Calculated properties

Calculations on CaZn5As4 (P-3m1) with r2SCAN yield a mass per unit volume of 5.640 g/cm3, an average nearest-neighbour interatomic distance of 2.588 Å, a lattice parameter along the a axis of 4.076 Å, a c of 13.64 Å and a Zn-site bond distance averaged over the first neighbor shell of 2.606 Å. With r2SCAN, we obtain for Nb2Mn3Pd (P63/mmc) a mass per unit volume of 9.271 g/cm3, an average nearest-neighbour interatomic distance of 2.474 Å, a lattice parameter along the a axis of 4.764 Å, a c of 8.330 Å and a mean distance d_avg of the 12 nearest atoms from the Pd site of 2.681 Å. Calculations on SrGaBO4 (Pnma) with r2SCAN yield a mass per unit volume of 4.725 g/cm3, an average nearest-neighbour interatomic distance of 1.670 Å, a lattice parameter along the a axis of 6.150 Å, a unit-cell parameter b of 5.923 Å, a c of 8.961 Å and a mean distance d_avg of the 4 nearest atoms from the Sr site of 2.507 Å. With r2SCAN, we obtain for Cu2Cr2O7 (C2/m) a mass per unit volume of 4.143 g/cm3, an average nearest-neighbour interatomic distance of 1.720 Å, a lattice parameter along the a axis of 7.190 Å, a unit-cell parameter b of 8.228 Å, a c of 4.973 Å and an angle between the a and c axes of the conventional cell of 110.8 deg. Calculations on Fe2AsI (R3m) with PBEsol yield a mass per unit volume of 6.470 g/cm3, an average nearest-neighbour interatomic distance of 2.437 Å, a lattice parameter along the a axis of 3.575 Å, a c of 21.80 Å and a mean distance d_avg of the 4 nearest atoms from the I site of 2.853 Å. With r2SCAN+D3(BJ), we obtain for Sn3GeSe8 (P-3m1) a mass per unit volume of 5.773 g/cm3, an average nearest-neighbour interatomic distance of 2.639 Å, a lattice parameter along the a axis of 7.545 Å, a c of 6.188 Å and a mean distance d_avg of the 6 nearest atoms from the Ge site of 2.596 Å. With r2SCAN, we obtain for In4BP5 (I-4m2) a mass per unit volume of 4.604 g/cm3, an average nearest-neighbour interatomic distance of 2.421 Å, a lattice parameter along the a axis of 3.934 Å, a c of 29.13 Å and a mean distance d_avg of the 4 nearest atoms from the In site of 2.516 Å. With r2SCAN, we obtain for CoAu5Ga2Bi2 (P3m1) a mass per unit volume of 12.53 g/cm3, an average nearest-neighbour interatomic distance of 2.646 Å, a lattice parameter along the a axis of 4.313 Å, a c of 13.18 Å and a mean distance d_avg of the 11 nearest atoms from the Ga site of 3.150 Å.